Formula, System, Method, Remark, Segregation energy relative to a substitutional site in bulk Mo (negative = favorable segregation) [eV]
Cu at the Σ3 (111)[1-10] symmetric tilt grain boundary in bcc Mo, "most stable interstitial site, one solute atom per 0.69 nm²", DFT (r2SCAN), this method missed its lab check, -0.74